Calculations on interstitial titanium (Ti_i) diffusion in cubic trimolybdenum silicide (Pm-3n, cubic) with PBEsol on r²SCAN geometries (remark: not checked against measurements) yield a migration barrier in all three dimensions of 0.90 eV, a transition-state solution energy of Ti, highest saddle, vs. elemental bulk Ti of 7.47 eV, a relative energy of the true interstitial configuration, referenced to the most stable configuration with the atom on a host site of 0.07 eV and a diffusion barrier between interstitial sites, excluding paths that rest on a host atom's site of 0.83 eV.
Calculations on an O atom (bonded to 3 In and 1 Ga; 2.41 Å from the defect) at an O vacancy holding one H (charge -1; as H on metal; the missing O was bonded to 1 In, 1 Ga and 1 Zn; nearest metals Ga at 1.5 Å, In at 1.9 Å, Zn at 2.4 Å, Ga at 3.4 Å and Ga at 3.6 Å) in amorphous In-Ga-Zn oxide (In:Ga:Zn = 2:1:1) with r²SCAN (remark: not checked against measurements; a learned potential made the glass; it may ionize in a larger cell; metals trap two of the electrons, and in HSE06 such forms are almost never as stable as charge +1; without the cell's charged background, about 0.2 eV higher per unit of positive charge; with the core hole its sign may differ) yield an initial-state chemical shift of the O 1s binding energy from its mean in the defect-free film of 0.29 eV and an initial-state O 1s core-level binding energy shift relative to the same atom in the defect-free structure of -0.17 eV.